Simulation summary

| Crystal | Space group | Method | m_surf − m_bulk for the most magnetic element [μB] |
|---|---|---|---|
| ordered Ta0.75Nb0.25MnCo2Sb2 | C2 | the study of a magnetic slab (r²SCAN) | 0.03 |
| ordered CoSe0.5S1.5 | R-3 | the study of a magnetic slab (r²SCAN) | 0.01 |